HSE06+D3(BJ) gives Bi2Sb2SSeTe4 (space group Cm) (-1% uniaxial strain along [001]) a calculated Eg of 0.84 eV.
r²SCAN gives HgBe4S5 (space group I-4m2) a mass density of 4.034 g/cc, a mean NN distance of 2.162 angstrom, a unit cell dimension a of 3.532 angstrom, a lattice constant c of 26.19 angstrom and an average Be-site bond length (4 nearest neighbors) of 2.126 angstrom.
HSE06 predicts that PtTe5 (space group Cmmm) (3 GPa) has a calculated Eg of 0.00 eV.
PBEsol+DMFT gives CaNbO3 (space group R3c) a calculated Eg of 0.00 eV.
r²SCAN predicts that TaFeNiAl (space group I-4m2) has a unit cell dimension a of 4.206 angstrom, a lattice constant c of 5.950 angstrom, a mass density of 10.17 g/cc, a mean NN distance of 2.576 angstrom and an average distance from Al to its 8 nearest neighbors of 2.576 angstrom.
TM gives TiRuPdGa (space group I-4m2) a ΔEf of -0.68 eV/atom.
LDA predicts that PdAg (space group P-6m2) has an atomic volume of 15.0 Å^3/atom.
DD-r2SCANH predicts that TlCdInCl6 (space group P312) (same cell size and shape as TlHgInCl6) has a calculated Eg of 6.05 eV.
r²SCAN gives Ca2AgSn (space group Fm-3m) an atomic volume of 26.6 Å^3/atom.
PBEsol predicts that CaAuZn2Pb (space group I4mm) has an atomic volume of 21.7 Å^3/atom.
PBEsol predicts that BaSrAg4Ge2Si2 (space group Amm2) ((001) plane strained biaxially by +4.5%, remaining dimensions unchanged) has an electronic density of states near the Fermi level (within about 0.2 eV) of 0.361 states/eV per atom, an energy relative to the unstrained structure of 37.92 meV/atom and a mean biaxial stress (tension positive) of 5.772 GPa.
r2SCAN+D3(BJ)-ATM gives In2GaAl2N5 (space group I-4m2) a one-third of the trace of the high-frequency dielectric tensor of 5.778 and a n∞ (orientational average) of 2.404.
DD-r2SCANH predicts that GaAl2P3 (space group P3m1) (-2.4% uniaxial strain along [0001], other dimensions held) has a calculated Eg of 2.22 eV.
HSE06 predicts that LaAg5 (space group P6/mmm) has a calculated Eg of 0.00 eV.
HSE06 gives CaCdRuZn3 (space group R3m) an atomic volume of 17.6 Å^3/atom.
PBEsol gives RbAuS2 (space group Pmmm) a polycrystalline transverse sound velocity of 1.431 km/s and a Debye temperature derived from elastic moduli of 158.1 K.
rev-vdW-DF2 gives Cd4ZnS4Se (space group R3m) ((0001)-plane biaxial strain: +3.6%) an energy relative to the unstrained structure of 18.36 meV/atom and a mean biaxial stress (tension positive) of 3.130 GPa.
r²SCAN gives Ti3Al (trititanium aluminide) (space group I4/mmm) (same cell size and shape as Ti3In) (remark: doubtful) a c-axis Drude plasma frequency of 2.037 eV and a (ρλ)_c of 32.97 10⁻¹⁶ Ω m².
DD-PBE0 predicts that MgHgTe2 (space group Pmn21) (1 GPa) has a calculated smallest valence-to-conduction band gap at the same k-point of 1.353 eV.
mBEEF predicts that Sr2SbBr (space group R-3m) has a ΔEf of -1.66 eV/atom.
rMS-RPBEl predicts that ScAgCuAl (space group F-43m) has a ΔEf of -0.38 eV/atom.
SevenNet-l3i5 (machine-learned potential) gives SnGe4Se4Te (space group R3m) ((0001)-plane biaxial strain: +1.5%) an energy relative to the unstrained structure of 2.185 meV/atom and a mean biaxial stress (tension positive) of 0.913 GPa.
OFR2 predicts that NbPd2 (space group Immm) ((100)-plane biaxial strain: -3%) has an electronic density of states near the Fermi level (within about 0.2 eV) of 0.599 states/eV per atom, a ⟨vF⟩ of 4.982 10⁵ m/s, an energy relative to the unstrained structure of 30.44 meV/atom and a mean biaxial stress (tension positive) of -9.957 GPa.
PBEsol gives MgTiIrZn (space group F-43m) (remark: without LO-TO splitting) a highest Γ-point phonon frequency of 316 cm⁻¹.